Calculated properties

crystal & space group & case & theory & remark & electron effective mass [m_e] & experiment \\
\hline
SnGeSi2O8 & P1 & +1.5% uniaxial strain along [001] & GLLB-SC & doubtful: the differences between the cells may be largely numerical noise or rounding & 0.82 & - \\
ordered In$_{1.5}$Ga$_{0.5}$O$_3$ & No. 146 & - & DFT-PBEsol & - & 0.17 & - \\
ordered CuIn$_{0.5}$Al$_{0.5}$O$_2$ & No. 164 & - & RPBE & - & 0.47 & - \\
hafnium diselenide & - & 2D sheet & DFT-PBE & - & 0.34 & - \\
La$_5$AlO$_9$ & No. 156 & - & DFT-PBE & - & 0.89 & - \\
ordered Mg$_{0.5}$Zn$_{0.5}$GeO$_3$ & No. 146 & +2.4% strain along [11$\bar{2}$0], no Poisson relaxation & mBJ & - & 0.37 & - \\
CdMnS2 & R-3m & - & DFT-PBE & doubtful: the gap is so narrow that the bands may be inverted & 0.31 & - \\
BiCuSeO & No. 129 & - & DFT-r2SCAN & - & 0.20 & - \\
ordered Sn$_{0.25}$Ge$_{0.75}$S$_{0.25}$Se$_{0.75}$ & No. 6 & under uniaxial strain of +1.5% in the [001] direction & DFT (LDA) & - & 0.23 & - \\
ordered Hf$_{0.25}$Zr$_{0.25}$Ti$_{0.5}$O$_2$ & No. 21 & - & DFT-r2SCAN & doubtful & 0.83 & - \\
gallium vanadate & No. 65 & P = 10 GPa & DFT-PBEsol & - & 0.75 & - \\
HfZr$_2$O$_6$ & No. 139 & P = 3 GPa & DFT-PBEsol & - & 0.79 & - \\
mercury telluride & No. 154 & (0001) biaxial strain, ε = +2% & DFT-r2SCAN & - & 0.46 & HgTe (F-43m): electron mass = 0.029 m_e (2e+15 carriers per cm³, bulk) \\
CsCl-type rubidium bromide & - & +2.25% strain along [110], no Poisson relaxation & DFT-PBE & - & 0.33 & - \\
Cd2Bi2Se5 & P-3m1 & - & LDA (VWN) & doubtful: the gap is so narrow that the bands may be inverted & 0.08 & - \\
Pb$_2$TiSnO$_6$ & No. 25 & (010) in-plane biaxial strain of +1.5%, no out-of-plane cell relaxation & DFT-PBE & - & 0.63 & - \\
ordered LiNb$_{0.5}$Ta$_{0.5}$O$_3$ & No. 146 & - & DFT-PBE & doubtful & 3.07 & - \\
o-hafnium oxide & No. 29 & under uniaxial strain of +0.8% in the [010] direction & DFT-PBEsol & - & 2.05 & - \\
MoSSe & - & 2D sheet, in-plane uniaxial ε = +0.8%, ⊥ shortest lattice translation & DFT (LDA) & doubtful & 0.51 & - \\
sinoite (disilicon dinitride oxide) & - & under uniaxial strain of +2% in the [001] direction & DFT-PBEsol & - & 0.45 & - \\
GeSi5N8 & R-3m & - & AM05 & - & 0.33 & - \\
GeSiO4 & P321 & at 6 GPa & SCAN & - & 0.53 & - \\
ordered Sn$_{0.25}$Ge$_{0.75}$Se & No. 6 & - & DFT (LDA) & doubtful: the gap is so narrow that the bands may be inverted & 0.17 & - \\
WSSe & - & sheet & GFN1-xTB (tight binding) & - & 0.45 & - \\